Simulation summary

r²SCAN run on cubic ZnTe, pair made of Al replacing Zn and Al replacing Zn, charge 0, Cs symmetry, local vibrational mode: the 2nd highest of 5 finished: fraction of the mode's kinetic energy on one of the two Al atoms of the defect = 0.89, greater of the fractional contributions to the mode kinetic energy from the 2 Te neighbours 2.66 Å away from the Al of the defect = 0.05, squared amplitude of the normalised mass-weighted eigenvector on a Te atom 2.66 Å from the defect Al, smaller of 2 such values = 0.05, vibration angle from a ⟨110⟩ direction for one of the two defect Al atoms = 0 degrees
r²SCAN run on wurtzite GaN, pair made of Sc replacing Ga and interstitial N, charge -1, C1 symmetry, local vibrational mode: the 2nd highest of 5 (remark: the structure may be metastable in r2SCAN) finished: fraction of the mode's kinetic energy on one N atom 1.45 Å from the defect N atom = 0.45, fraction of the mode's kinetic energy localized on the defect's N atom = 0.40, fractional contribution to the mode kinetic energy from a Sc neighbour 1.98 Å away from the N of the defect = 0.02, fractional contribution to the mode kinetic energy from a Ga neighbour 1.80 Å away from the N of the defect = 0.02, angle of the mode eigenvector to the crystallographic c axis at the defect's nitrogen atom = 62 degrees
r²SCAN run on α-quartz GeO2 (P3121), Hf on Ge's site next to Si on Ge's site, charge 0, C1 symmetry, local vibrational mode: the 3rd highest of 9, mainly a stretch of O-Si (remark: may lie within the host's longitudinal optical band) finished: fractional contribution to the kinetic energy of the mode from one oxygen atom located 1.64 Å from the defect silicon = 0.59, fraction of the mode's kinetic energy localized on the defect's Si atom = 0.17, fractional contribution to the kinetic energy of the mode from one oxygen atom located 1.63 Å from the defect silicon = 0.03
r²SCAN run on zinc-blende SiGe (F-43m), P on Ge's site next to interstitial F, an ordered alloy, charge 0, C3v symmetry, local vibrational mode: the 3rd highest of 5, mostly of atoms other than the defect's F and P, 2-fold degenerate finished: fractional contribution to the mode kinetic energy from a Si neighbour 1.76 Å away from the F of the defect = 0.08, fraction of the mode's kinetic energy localized on the defect's P atom = 0.08, mode KE fraction on one Si at 2.34 Å from defect P (max. of 3 values) = 0.07, fraction of the mode's kinetic energy on a Si atom 2.34 Å from the defect's P atom (2nd largest fraction among 3 such atoms) = 0.07, 3rd largest fractional contribution to the mode kinetic energy among the 3 Si neighbors 2.34 Å away from the P of the defect = 0.07
r²SCAN run on ordered Hf0.5Zr0.5O2 (Pc), pair made of W replacing Hf and interstitial H, polar orthorhombic phase, Hf and Zr in alternate (001) planes, charge +1, C1 symmetry, local vibrational mode: the 3rd highest of 3, a bend or wag of H across its bond to O (remark: may lie within the host's longitudinal optical band) finished: fraction of the mode's kinetic energy localized on the defect's H atom = 0.82, fractional contribution to the kinetic energy of the mode from one oxygen atom located 0.97 Å from the defect hydrogen = 0.06
r²SCAN run on zincite (ZnO), pair made of Ag replacing Zn and interstitial Li, charge +1, Cs symmetry, local vibrational mode: the 5th highest of 5, mostly of atoms other than the defect's Li, in a phonon gap finished: mode kinetic energy fraction on O at 1.84 Å from the defect Li atom (higher value of 2 such neighbors) = 0.33, KE(O)/KE(mode) for O at 1.84 Å from defect Li (lower ratio of 2 such atoms) = 0.31, fractional contribution to the mode kinetic energy from a Zn neighbour 2.44 Å away from the Li of the defect = 0.06, fractional contribution to the mode kinetic energy from a Zn neighbour 2.43 Å away from the Li of the defect = 0.06, greater of the fractional contributions to the mode kinetic energy from the 2 Zn neighbours 2.46 Å away from the Li of the defect = 0.06, squared amplitude of the normalised mass-weighted eigenvector on a Zn atom 2.46 Å from the defect Li, smaller of 2 such values = 0.05
r²SCAN run on diamond-cubic Ge (Fd-3m), Al on Ge's site next to interstitial F, at the measured lattice, charge 0, C1 but nearly Cs symmetry, local vibrational mode: the 2nd highest of 4, an asymmetric Ge-Al-Ge stretch (remark: the cell may be too small) finished: fraction of the mode's kinetic energy localized on the defect's Al atom = 0.71, mode KE fraction on one Ge at 2.41 Å from defect Al (max. of 3 values) = 0.10, fraction of the mode's kinetic energy localized on the defect's F atom = 0.07, fraction of the mode's kinetic energy on a Ge atom 2.41 Å from the defect's Al atom (2nd largest fraction among 3 such atoms) = 0.04, 3rd largest fractional contribution to the mode kinetic energy among the 3 Ge neighbors 2.41 Å away from the Al of the defect = 0.04, fractional contribution to the mode kinetic energy from a Ge neighbour 1.91 Å away from the F of the defect = 0.03
r²SCAN run on zinc-blende GaSb (F-43m), Be on Ga's site next to Ga on Sb's site, charge -1, C3v symmetry, local vibrational mode: the 2nd highest of 2 found about its light atoms finished: fraction of the mode's kinetic energy localized on the defect's Be atom = 0.86, angle of the mode eigenvector to a ⟨111⟩ axis at the defect's beryllium atom = 0 degrees
r²SCAN run on zinc-blende GaP, pair made of Si replacing Ga and Si replacing Ga, charge 0, Cs symmetry, local vibrational mode: the 5th highest of 6, mostly of atoms other than the defect's Si and Si, in a phonon gap (remark: the structure may be metastable in r2SCAN) finished: fractional contribution to the mode kinetic energy from a P neighbour 2.58 Å away from the Si of the defect = 0.67
r²SCAN run on 4H-SiC, pair made of a C-on-Si antisite and S replacing C, 4H polytype, charge +1, Cs symmetry, local vibrational mode: the only one, mostly of atoms other than the defect's C, in a phonon gap finished: fraction of the mode's kinetic energy on one C atom 1.58 Å from the defect C atom = 0.29, fraction of the mode's kinetic energy on one C atom 1.57 Å from the defect C atom = 0.28, fraction of the mode's kinetic energy on one C atom 1.59 Å from the defect C atom = 0.23
r²SCAN run on rutile SnO2, pair made of Al replacing Sn and N replacing O, charge +4, C1 symmetry, local vibrational mode: the 6th highest of 6 found about its light atoms, in a phonon gap (remark: the defect has a further local mode, which wasn't calculated) finished: fraction of the mode's kinetic energy localized on the defect's Al atom = 0.05
r²SCAN run on cubic diamond (C), pair made of the vacancy and interstitial H, charge -2, Cs symmetry, local vibrational mode: the highest of 2, mainly a stretch of C-H (remark: may depend on the cell's size and k-points) finished: fraction of the mode's kinetic energy localized on the defect's H atom = 0.92, fractional contribution to the mode kinetic energy from a C neighbour 1.10 Å away from the H of the defect = 0.08, angle of the mode eigenvector to a ⟨111⟩ axis at the defect's hydrogen atom = 1 degrees
r²SCAN run on zinc-blende InP, pair made of a P-on-In antisite and an In vacancy defect, charge -1, Cs symmetry, local vibrational mode: the 4th highest of 10 found about its light atoms, mostly of atoms other than the defect's P, in a phonon gap (remark: further local modes may be missing) finished: fraction of the mode's kinetic energy on one P atom 2.28 Å from the defect P atom = 0.24, E_kin(atom)/E_kin(mode) for P at 2.29 Å from the defect's P (higher ratio of 2 such atoms) = 0.20, kinetic energy distribution (KED) fraction of the mode for P at 2.29 Å from the defect P (lower-share atom of 2) = 0.18, mode KE fraction on one nearby P = 0.07
r²SCAN run on 2H-MoS2 (P6_3/mmc), pair made of N replacing S and W replacing Mo, 2H polytype, at the measured lattice, charge -1, Cs symmetry, local vibrational mode: the 2nd highest of 4 finished: fraction of the mode's kinetic energy localized on the defect's N atom = 0.91, greater of the fractional contributions to the mode kinetic energy from the 2 Mo neighbours 2.03 Å away from the N of the defect = 0.03, squared amplitude of the normalised mass-weighted eigenvector on a Mo atom 2.03 Å from the defect N, smaller of 2 such values = 0.03, angle of the mode eigenvector to the crystallographic c axis at the defect's nitrogen atom = 59 degrees
r²SCAN run on bixbyite In2O3 (Ia-3), N on O's site next to N on O's site, charge +2, C2 symmetry, local vibrational mode: the only one, mainly a stretch of N-N finished: fraction of the mode's kinetic energy on one of the two N atoms of the defect = 0.50, modal KE fraction on the other defect N = 0.50, displacement angle θ relative to ⟨110⟩ (other N of the two in the defect) = 3 degrees
r²SCAN run on CuAu-I ordered In0.5Ga0.5As (P-4m2), pair made of C replacing As and Te replacing As, In and Ga in alternate (001) planes (the real alloy is mostly random), charge 0, Cs symmetry, local vibrational mode: the 3rd highest of 3 finished: fraction of the mode's kinetic energy localized on the defect's C atom = 0.96, angle of the mode eigenvector to the crystallographic c axis at the defect's carbon atom = 90 degrees
r²SCAN run on zinc-blende CdTe (F-43m), pair made of a Te vacancy defect and interstitial H, charge +1, C2v symmetry, local vibrational mode: the 2nd highest of 3, a bend or wag of H across its bonds to Cd and Cd finished: fraction of the mode's kinetic energy localized on the defect's H atom = 0.99, angle of the mode eigenvector to a ⟨100⟩ axis at the defect's hydrogen atom = 0 degrees
r²SCAN run on cubic Y2O3 (Ia-3), Hf on Y's site next to Si on Y's site, charge 0, C1 symmetry, local vibrational mode: the highest of 3 finished: fraction of the mode's kinetic energy localized on the defect's Si atom = 0.40, fractional contribution to the kinetic energy of the mode from one oxygen atom located 1.70 Å from the defect silicon = 0.34, fractional contribution to the kinetic energy of the mode from one oxygen atom located 1.71 Å from the defect silicon = 0.15, angle of the mode eigenvector to a ⟨110⟩ axis at the defect's silicon atom = 11 degrees
r²SCAN run on zinc-blende GaAs (F-43m), O on As's site next to interstitial H, charge 0, C3v symmetry, local vibrational mode: the highest of 4, mainly a stretch of Ga-H (remark: the cell may be too small) finished: fraction of the mode's kinetic energy localized on the defect's H atom = 0.99, angle of the mode eigenvector to a ⟨111⟩ axis at the defect's hydrogen atom = 0 degrees
r²SCAN run on c-BAs, pair made of C replacing As and Si replacing B, charge 0, C3v symmetry, local vibrational mode: the 3rd highest of 9, mostly of atoms other than the defect's C and Si, 2-fold degenerate, in a phonon gap finished: fraction of the mode's kinetic energy on a nearby B atom (4th largest contribution among 5 such atoms) = 0.03, fraction of the mode's kinetic energy on a nearby B atom (5th largest contribution among 5 such atoms) = 0.02
r²SCAN run on monoclinic ZrO2 (P2_1/c), pair made of N replacing O and Y replacing Zr, charge +4, at a 3-fold site of O, C1 symmetry, local vibrational mode: the 3rd highest of 3 (remark: the structure may be metastable in r2SCAN) finished: fractional contribution to the kinetic energy of the mode from one oxygen atom located 1.25 Å from the defect nitrogen = 0.45, fractional contribution to the kinetic energy of the mode from one oxygen atom located 1.27 Å from the defect nitrogen = 0.40, fraction of the mode's kinetic energy localized on the defect's N atom = 0.14
r²SCAN run on monoclinic HfO2, pair made of Si replacing Hf and interstitial Cu, charge +2, C1 symmetry, local vibrational mode: the only one, mainly a stretch of O-Si (remark: may lie within the host's longitudinal optical band) finished: fractional contribution to the kinetic energy of the mode from one oxygen atom located 1.66 Å from the defect silicon = 0.62, fraction of the mode's kinetic energy localized on the defect's Si atom = 0.28, fractional contribution to the kinetic energy of the mode from one oxygen atom located 1.75 Å from the defect silicon = 0.02
r²SCAN run on w-AlN, pair made of Si replacing Al and interstitial N, charge 0, Cs symmetry, local vibrational mode: the highest of 2, an asymmetric N-N-Si stretch finished: fraction of the mode's kinetic energy localized on the defect's N atom = 0.66, fraction of the mode's kinetic energy on one N atom 1.48 Å from the defect N atom = 0.22, fraction of the mode's kinetic energy localized on the defect's Si atom = 0.10, angle of the mode eigenvector to the crystallographic c axis at the defect's nitrogen atom = 69 degrees
r²SCAN run on hexagonal La2O3 (P-3m1), pair made of Al replacing La and N replacing O, charge +2, at a 4-fold site of O, C1 symmetry, local vibrational mode: the highest of 5, mainly a stretch of O-N finished: fraction of the mode's kinetic energy localized on the defect's N atom = 0.54, fractional contribution to the kinetic energy of the mode from one oxygen atom located 1.38 Å from the defect nitrogen = 0.45, angle of the mode eigenvector to the crystallographic c axis at the defect's nitrogen atom = 51 degrees